Relaxed structures from a DFT study of interstitial C at the C core of the 90° Shockley partial in SiC (F-43m)

They can include metastable forms and reference structures, such as a clean host or a free molecule. Learned potentials proposed many of the starting structures, and made any amorphous part.

The defect in the dipole's cell (C289Si288, charge +1, net moment 1 μB), relaxed in r2SCAN:
577
Lattice="15.0888 -15.1411 0.0158 16.9147 15.1411 -0.0209 0 0 12.3218" pbc="T T T"
C 15.717 -12.926 0.014
Si 17.466 -12.288 0.014
C 12.073 -10.396 0.011
C 17.398 -10.402 0.009
Si 13.853 -9.767 0.01
C 8.453 -7.87 0.013
C 13.83 -7.874 0.008
Si 15.612 -7.252 0.007
C 15.643 -5.361 0.007
Si 22.662 -4.833 0.004
Si 6.602 -4.695 0.01
Si 17.427 -4.739 0.004
C 22.667 -2.973 0.007
C 27.816 -2.863 0.008
C 6.525 -2.805 0.007
C 12.194 -2.817 0.001
C 17.538 -2.849 0.005
Si 24.394 -2.347 0.021
Si 2.875 -2.197 0.013
Si 14.031 -2.191 0.004
Si 19.339 -2.237 -0.001
C 24.433 -0.518 0.042
C 2.62 -0.31 0.036
C 14.296 -0.308 0.005
Si 0.818 0.323 0.01
Si 16.096 0.326 -0.004
Si 6.054 0.358 0.019
C 21.775 2.112 0.009
C 16.286 2.215 0
C 27.296 2.203 -0.004
Si 23.624 2.745 0.028
Si 18.092 2.841 0
Si 12.826 2.906 -0.001
C 18.162 4.731 0
C 23.585 4.672 0.016
C 12.869 4.774 0
Si 19.962 5.345 0.004
Si 14.63 5.387 -0.001
Si 25.378 5.352 -0.001
C 19.973 7.245 0
C 14.634 7.267 -0.002
Si 11.102 7.857 0
Si 16.401 7.894 -0.005
Si 21.762 7.882 0.003
C 11.074 9.725 0.008
C 16.359 9.782 -0.008
C 21.733 9.784 -0.005
Si 12.814 10.387 -0.003
Si 18.127 10.41 -0.009
C 18.028 12.299 -0.013
Si 14.459 12.93 -0.016
Si 10.915 0.506 0.139
Si 8.816 0.506 1.168
C 9.409 -2.729 1.449
C 20.036 -10.371 1.531
Si 16.514 -9.773 1.549
C 11.148 -7.86 1.547
C 16.49 -7.887 1.547
C 21.776 -7.887 1.535
Si 18.257 -7.264 1.544
Si 23.546 -7.299 1.542
Si 12.942 -7.237 1.549
C 18.276 -5.385 1.546
C 23.534 -5.443 1.547
C 7.552 -5.296 1.546
C 12.97 -5.34 1.548
Si 20.043 -4.79 1.546
Si 9.368 -4.656 1.508
Si 14.771 -4.723 1.547
C 14.876 -2.831 1.549
Si 16.689 -2.204 1.54
Si 11.336 -2.146 1.527
C 16.939 -0.318 1.527
Si 18.767 0.304 1.502
Si 24.938 0.278 1.54
Si 30.192 0.327 1.53
C 3.267 2.226 1.537
C 13.651 2.227 1.539
C 18.979 2.191 1.529
C 8.454 2.32 1.467
Si 20.824 2.783 1.533
Si 26.383 2.835 1.55
Si 4.989 2.899 1.518
Si 10.204 2.95 1.524
Si 15.428 2.856 1.539
C 15.498 4.744 1.538
C 20.865 4.691 1.537
C 26.297 4.728 1.539
C 10.223 4.8 1.534
Si 6.701 5.395 1.506
Si 11.99 5.391 1.538
Si 17.279 5.37 1.537
C 22.677 7.24 1.542
C 11.986 7.259 1.542
C 17.292 7.262 1.536
Si 13.745 7.888 1.537
Si 19.074 7.889 1.536
C 13.705 9.771 1.535
C 19.041 9.785 1.533
Si 15.46 10.407 1.531
Si 20.823 10.428 1.533
C 15.363 12.295 1.523
Si 17.11 12.935 1.525
C 16.897 14.826 1.526
C 13.067 -12.921 1.554
Si 14.831 -12.289 1.555
C 14.749 -10.4 1.552
Si 11.171 -9.762 1.554
Si 7.551 -7.228 1.556
Si 25.284 -4.825 1.562
C 20.109 -2.913 1.554
C 25.243 -2.949 1.57
C 3.825 -2.816 1.556
Si 21.869 -2.376 1.573
Si 26.943 -2.238 1.553
Si 5.611 -2.146 1.569
C 5.34 -0.259 1.616
C 11.757 -0.295 1.589
C 26.737 -0.342 1.554
Si 3.487 0.341 1.568
Si 13.499 0.334 1.558
C 24.592 2.141 1.583
Si 22.675 5.312 1.552
C 22.277 -0.539 1.752
C 23.628 -0.475 2.631
C 9.095 -0.276 2.894
Si 8.601 -2.102 3.022
Si 7.584 2.945 3.016
C 7.585 4.801 3.042
C 15.725 -12.925 3.096
Si 17.475 -12.288 3.097
C 12.077 -10.395 3.094
C 17.402 -10.404 3.09
Si 13.855 -9.766 3.092
Si 19.155 -9.767 3.082
C 8.448 -7.879 3.095
C 13.831 -7.875 3.088
C 19.131 -7.895 3.084
Si 15.612 -7.253 3.087
Si 20.893 -7.29 3.08
Si 10.243 -7.22 3.084
C 15.64 -5.364 3.087
C 20.892 -5.432 3.087
C 10.257 -5.296 3.072
Si 22.657 -4.883 3.097
Si 12.08 -4.697 3.088
Si 17.419 -4.742 3.085
Si 6.653 -4.638 3.092
C 22.655 -3.054 3.108
C 17.514 -2.854 3.086
C 27.833 -2.869 3.082
C 12.161 -2.8 3.097
C 6.646 -2.671 3.092
Si 24.344 -2.434 3.087
Si 2.869 -2.2 3.09
Si 14.017 -2.186 3.09
Si 19.292 -2.24 3.083
C 19.498 -0.35 3.075
C 2.631 -0.308 3.092
C 14.292 -0.303 3.11
C 29.364 -0.315 3.075
Si 0.835 0.325 3.081
Si 16.096 0.326 3.084
Si 21.256 0.255 3.077
Si 27.566 0.325 3.068
Si 10.866 0.35 3.091
C 21.683 2.121 3.09
C 11.02 2.241 3.059
C 16.29 2.214 3.076
C 27.307 2.212 3.088
C 5.829 2.349 3.07
Si 23.593 2.694 3.122
Si 18.092 2.84 3.069
Si 12.793 2.861 3.074
Si 29.082 2.856 3.079
C 23.574 4.639 3.099
C 12.849 4.745 3.077
C 18.166 4.733 3.073
Si 25.371 5.338 3.081
Si 9.347 5.401 3.07
Si 14.621 5.371 3.076
Si 19.965 5.351 3.073
C 9.339 7.258 3.075
C 14.628 7.255 3.075
C 19.982 7.257 3.073
Si 11.102 7.867 3.082
Si 16.397 7.887 3.074
Si 21.777 7.898 3.076
C 11.076 9.739 3.089
C 16.357 9.776 3.07
C 21.765 9.823 3.072
Si 12.822 10.385 3.075
Si 18.125 10.407 3.071
C 18.025 12.297 3.066
Si 14.473 12.931 3.064
Si 6.019 0.498 3.218
C 23.494 -0.342 4.035
Si 8.111 0.51 4.253
C 13.067 -12.925 4.642
Si 14.832 -12.291 4.64
C 14.748 -10.402 4.634
C 20.035 -10.367 4.632
Si 11.163 -9.769 4.632
Si 16.515 -9.772 4.631
C 11.143 -7.866 4.624
C 16.491 -7.886 4.628
C 21.78 -7.885 4.62
Si 18.258 -7.26 4.624
Si 23.549 -7.293 4.634
Si 7.547 -7.231 4.633
Si 12.939 -7.242 4.627
C 18.278 -5.38 4.626
C 23.541 -5.436 4.641
C 7.55 -5.301 4.632
C 12.968 -5.348 4.624
Si 20.047 -4.782 4.625
Si 25.282 -4.801 4.644
Si 9.364 -4.66 4.624
Si 14.767 -4.728 4.626
C 20.11 -2.899 4.628
C 25.238 -2.901 4.649
C 3.808 -2.835 4.625
C 14.872 -2.839 4.626
C 9.401 -2.732 4.62
Si 21.872 -2.369 4.636
Si 16.675 -2.206 4.625
Si 26.954 -2.245 4.61
Si 5.577 -2.147 4.63
C 22.13 -0.467 4.562
C 26.726 -0.356 4.56
C 16.911 -0.32 4.626
Si 13.434 0.345 4.648
Si 18.695 0.315 4.618
Si 30.209 0.323 4.611
C 3.261 2.227 4.627
C 13.64 2.227 4.619
C 18.951 2.2 4.614
C 8.445 2.32 4.55
Si 20.781 2.815 4.613
Si 26.371 2.823 4.634
Si 4.986 2.905 4.623
Si 10.2 2.903 4.597
Si 15.426 2.851 4.616
C 15.497 4.74 4.616
C 20.849 4.711 4.616
C 26.287 4.718 4.622
C 10.22 4.771 4.604
Si 22.66 5.322 4.623
Si 6.704 5.394 4.594
Si 11.985 5.38 4.617
Si 17.279 5.366 4.615
C 22.672 7.245 4.617
C 11.984 7.252 4.619
C 17.291 7.257 4.614
Si 13.747 7.879 4.614
Si 19.073 7.883 4.614
C 13.709 9.758 4.61
C 19.037 9.777 4.61
Si 15.462 10.401 4.611
Si 20.817 10.418 4.611
C 15.369 12.29 4.604
Si 17.116 12.932 4.608
C 16.92 14.826 4.608
Si 11.292 -2.15 4.652
C 5.168 -0.285 4.685
C 11.575 -0.265 4.695
Si 3.426 0.332 4.652
C 24.572 2.122 4.71
Si 25 0.274 5.029
C 7.83 -0.284 5.963
C 27.829 -2.901 6.149
Si 8.32 -2.137 6.095
C 19.551 -0.338 6.131
C 29.361 -0.331 6.14
Si 21.37 0.269 6.126
Si 27.568 0.272 6.113
C 21.668 2.154 6.141
C 5.88 2.253 6.147
Si 7.594 2.931 6.103
C 7.584 4.787 6.127
Si 9.349 5.384 6.144
Si 12.822 10.368 6.148
Si 14.467 12.914 6.142
C 15.724 -12.925 6.181
Si 17.471 -12.285 6.179
C 12.061 -10.409 6.174
C 17.403 -10.398 6.172
Si 13.846 -9.773 6.174
Si 19.154 -9.747 6.164
C 8.444 -7.88 6.175
C 13.825 -7.88 6.169
C 19.138 -7.873 6.164
Si 15.608 -7.254 6.168
Si 20.905 -7.264 6.161
Si 10.242 -7.235 6.165
C 15.637 -5.364 6.168
C 20.921 -5.387 6.165
C 10.27 -5.325 6.152
Si 22.692 -4.802 6.18
Si 6.601 -4.695 6.171
Si 12.086 -4.712 6.164
Si 17.419 -4.738 6.166
C 22.741 -2.909 6.181
C 6.525 -2.805 6.168
C 12.189 -2.82 6.163
C 17.515 -2.849 6.165
Si 2.878 -2.199 6.176
Si 14.022 -2.194 6.167
Si 19.299 -2.225 6.163
C 2.628 -0.311 6.204
C 14.285 -0.31 6.168
Si 0.832 0.323 6.182
Si 16.078 0.326 6.162
Si 6.055 0.358 6.181
C 16.281 2.214 6.16
C 27.276 2.164 6.171
C 11.078 2.349 6.153
Si 18.082 2.843 6.159
Si 23.53 2.757 6.201
Si 29.06 2.839 6.163
Si 12.829 2.904 6.159
C 18.159 4.732 6.159
C 23.552 4.676 6.17
C 12.87 4.773 6.158
Si 25.356 5.336 6.162
Si 14.633 5.384 6.159
Si 19.956 5.351 6.16
C 9.342 7.239 6.151
C 19.971 7.248 6.157
C 14.635 7.264 6.157
Si 11.1 7.862 6.158
Si 16.402 7.889 6.156
Si 21.76 7.882 6.157
C 11.071 9.737 6.167
C 16.361 9.777 6.153
C 21.733 9.784 6.152
Si 18.129 10.406 6.153
C 18.031 12.296 6.151
Si 24.505 -2.317 6.29
Si 10.919 0.504 6.301
C 25.053 -0.499 6.768
Si 8.818 0.505 7.329
C 26.575 -0.489 7.5
C 9.409 -2.73 7.611
C 22.105 -0.39 7.64
C 8.455 2.318 7.627
C 13.063 -12.931 7.714
Si 14.827 -12.293 7.717
C 14.745 -10.404 7.712
C 20.036 -10.371 7.692
Si 11.138 -9.797 7.714
Si 16.512 -9.772 7.71
C 11.132 -7.883 7.708
C 16.491 -7.886 7.707
C 21.776 -7.889 7.695
Si 18.26 -7.256 7.705
Si 23.545 -7.304 7.703
Si 7.547 -7.226 7.716
Si 12.931 -7.25 7.71
C 23.538 -5.456 7.707
C 18.283 -5.374 7.703
C 7.55 -5.296 7.707
C 12.962 -5.35 7.71
Si 20.053 -4.763 7.704
Si 9.367 -4.657 7.67
Si 14.765 -4.728 7.709
C 20.126 -2.878 7.697
C 3.826 -2.818 7.719
C 14.867 -2.835 7.712
Si 21.891 -2.281 7.705
Si 26.956 -2.326 7.703
Si 16.677 -2.205 7.707
Si 5.612 -2.147 7.731
Si 11.336 -2.147 7.691
C 16.913 -0.318 7.704
Si 3.49 0.341 7.733
Si 13.502 0.333 7.727
Si 18.72 0.312 7.689
Si 30.179 0.317 7.688
C 3.27 2.226 7.7
C 13.654 2.226 7.703
C 18.957 2.198 7.699
Si 26.272 2.735 7.706
Si 20.787 2.81 7.704
Si 4.99 2.9 7.68
Si 10.205 2.947 7.685
Si 15.432 2.854 7.707
C 15.5 4.742 7.702
C 20.851 4.709 7.703
C 26.248 4.67 7.697
C 10.225 4.796 7.695
Si 22.657 5.333 7.714
Si 6.701 5.395 7.667
Si 11.991 5.387 7.696
Si 17.282 5.367 7.703
C 11.986 7.255 7.698
C 17.293 7.259 7.699
C 22.671 7.252 7.701
Si 13.746 7.882 7.697
Si 19.076 7.885 7.7
C 13.705 9.762 7.696
C 19.042 9.782 7.696
Si 15.459 10.4 7.692
Si 20.823 10.426 7.694
C 15.361 12.286 7.685
Si 17.107 12.93 7.688
C 16.889 14.822 7.689
Si 25.285 -4.846 7.753
C 25.257 -3.007 7.813
C 5.342 -0.26 7.779
C 11.759 -0.296 7.754
C 24.371 2.11 7.776
Si 23.855 0.241 7.948
C 9.095 -0.276 9.056
Si 27.413 0.275 9.147
C 12.058 -10.416 9.25
C 17.4 -10.405 9.249
Si 13.843 -9.778 9.25
Si 19.154 -9.767 9.242
C 13.825 -7.884 9.248
C 19.13 -7.894 9.242
Si 15.608 -7.256 9.247
Si 20.892 -7.285 9.237
Si 10.24 -7.223 9.244
C 15.64 -5.366 9.246
C 20.893 -5.428 9.239
C 10.257 -5.298 9.232
Si 22.656 -4.863 9.237
Si 12.08 -4.699 9.249
Si 17.422 -4.739 9.244
C 22.658 -3.039 9.222
C 17.522 -2.85 9.242
Si 19.306 -2.23 9.238
Si 8.601 -2.102 9.184
C 19.541 -0.341 9.233
C 29.277 -0.329 9.188
Si 0.825 0.323 9.242
Si 21.331 0.262 9.194
C 11.02 2.241 9.221
C 16.294 2.214 9.249
C 27.256 2.171 9.218
C 5.829 2.348 9.231
Si 29.047 2.828 9.222
Si 7.584 2.943 9.176
Si 12.793 2.861 9.236
C 12.849 4.744 9.237
C 18.168 4.731 9.245
C 7.584 4.797 9.201
Si 25.359 5.339 9.241
Si 9.346 5.395 9.23
Si 14.62 5.371 9.24
C 9.339 7.248 9.234
C 14.626 7.256 9.239
C 19.983 7.256 9.242
Si 11.105 7.847 9.245
Si 16.396 7.886 9.238
Si 21.776 7.901 9.242
C 16.355 9.775 9.235
C 21.764 9.824 9.235
Si 12.818 10.369 9.243
Si 18.123 10.405 9.234
C 18.022 12.295 9.228
Si 14.456 12.922 9.22
C 15.723 -12.926 9.255
Si 17.473 -12.289 9.257
C 8.446 -7.878 9.254
Si 6.653 -4.637 9.254
C 27.83 -2.889 9.258
C 12.162 -2.801 9.26
C 6.647 -2.671 9.254
Si 24.339 -2.359 9.338
Si 2.867 -2.201 9.252
Si 14.019 -2.187 9.257
C 2.625 -0.31 9.254
C 14.299 -0.303 9.284
Si 16.108 0.326 9.268
Si 10.866 0.35 9.254
C 21.668 2.149 9.257
Si 18.098 2.837 9.251
Si 23.535 2.779 9.303
C 23.552 4.691 9.269
Si 19.967 5.349 9.25
C 11.084 9.699 9.259
Si 6.019 0.497 9.38
C 23.826 -0.531 9.679
Si 8.111 0.509 10.415
C 22.336 -0.535 10.533
Si 21.883 -2.358 10.745
C 26.714 -0.353 10.742
C 8.444 2.319 10.712
C 13.051 -12.93 10.785
Si 14.822 -12.297 10.791
C 14.743 -10.406 10.791
C 20.033 -10.37 10.791
Si 11.164 -9.767 10.79
Si 16.51 -9.775 10.789
C 11.147 -7.863 10.784
C 16.488 -7.889 10.787
C 21.775 -7.89 10.777
Si 18.256 -7.263 10.783
Si 23.543 -7.296 10.787
Si 7.549 -7.226 10.795
Si 12.941 -7.241 10.787
C 18.277 -5.383 10.783
C 23.531 -5.442 10.789
C 7.551 -5.299 10.793
C 12.972 -5.346 10.784
Si 20.046 -4.783 10.778
Si 25.285 -4.832 10.802
Si 9.365 -4.658 10.784
Si 14.773 -4.726 10.787
C 25.244 -2.98 10.822
C 20.116 -2.905 10.773
C 3.807 -2.835 10.786
C 14.885 -2.837 10.789
C 9.402 -2.731 10.782
Si 26.927 -2.251 10.784
Si 16.697 -2.205 10.789
Si 5.576 -2.147 10.791
Si 11.293 -2.148 10.814
C 5.166 -0.286 10.846
C 16.966 -0.32 10.803
Si 3.423 0.332 10.812
Si 13.435 0.347 10.813
Si 18.79 0.303 10.803
Si 24.918 0.283 10.847
Si 30.15 0.318 10.751
C 3.26 2.225 10.786
C 13.64 2.23 10.782
C 18.977 2.193 10.797
C 24.574 2.162 10.812
Si 20.812 2.789 10.804
Si 26.359 2.829 10.778
Si 4.984 2.904 10.782
Si 10.198 2.903 10.758
Si 15.426 2.853 10.782
C 15.496 4.742 10.78
C 20.861 4.698 10.797
C 26.293 4.726 10.776
C 10.219 4.769 10.766
Si 22.664 5.336 10.803
Si 6.701 5.391 10.752
Si 11.986 5.376 10.78
Si 17.279 5.367 10.781
C 11.986 7.243 10.784
C 17.291 7.258 10.778
C 22.672 7.254 10.788
Si 13.744 7.881 10.781
Si 19.073 7.883 10.78
C 13.705 9.764 10.783
C 19.037 9.777 10.773
Si 15.457 10.406 10.774
Si 20.816 10.418 10.774
C 15.359 12.297 10.767
Si 17.106 12.934 10.767
C 16.885 14.827 10.757
C 11.575 -0.264 10.858
C 7.828 -0.284 12.125
Si 19.15 -9.753 12.324
C 19.13 -7.883 12.324
Si 20.895 -7.278 12.318
Si 10.251 -7.226 12.324
C 20.899 -5.413 12.323
C 10.275 -5.319 12.312
Si 12.092 -4.707 12.324
Si 8.319 -2.137 12.256
C 19.725 -0.363 12.316
C 29.341 -0.318 12.312
Si 21.713 0.201 12.302
Si 27.541 0.31 12.297
C 5.879 2.253 12.307
C 11.075 2.351 12.314
Si 7.593 2.931 12.263
Si 29.073 2.85 12.313
C 7.583 4.788 12.287
Si 9.347 5.386 12.304
C 9.34 7.243 12.31
